[r2SCAN on r2SCAN+rVV10 geometries] bare α-Al2O3(0001), surface Al atom (bonded to 3 O, and to I of the adsorbate; 0.4 Å above the adsorbate-free surface's top heavy atom; one of 3 alike) beside reacted HfI4 (split into HfI3 (on Al and O) and I (on Al)), coverage 0.73 per nm² (remark: other products may be lower): ground-state Bader charge of Al = 2.44 e, Bader charge of Al with the core hole (hole charge included) = 2.69 e